We ran ωB97M-V/SMD//B3LYP-D4 on the second transition state in the aqueous cleavage of the Ge-Ge bond of Ge(GeH3)2(OH)-GeH3 (a cluster model of germanium) by F⁻ (3 further explicit waters, etchant at 1 mol/L, direct path with no adduct; at this point: H transfer) and found that its intrinsic atomic orbital charge on the central Ge is 0.93 e and its intrinsic atomic orbital charge on the leaving Ge is -0.07 e. We ran r²SCAN+rVV10//rev-vdW-DF2 on SiBrCH3(a) → CH3(a) + SiBr(a) on the Si-terminated (111) surface of TiSi2 with the C54 structure (remark: the same calculation in rev-vdW-DF2 missed its lab check) and found that its activation barrier from the adsorbed reactant is 1.52 eV. We ran rev-vdW-DF2 on the band of the symmetric Ge-H stretch of GeH3 bonded to Si (one mode per cell) at the reacting site before the step GeH3* → GeH* + H2(g) (at two bonded surface atoms (Si-GeH3 and Si-H)) on otherwise H-covered Si(110) (1.3 nm² cell) (remark: not checked against measurements) and found that its infrared intensity (per cell, field normal to the surface) is 42 km/mol. We ran rev-vdW-DF2 on CH3C(C)C(CH2)CH3 adsorbed on Ru(10-15) and found that its shortest bond from adsorbate C to surface Ru is 1.99 Å, its longest C-C bond length within the adsorbate is 1.52 Å and its C-H bond length within the adsorbate is 1.14 Å.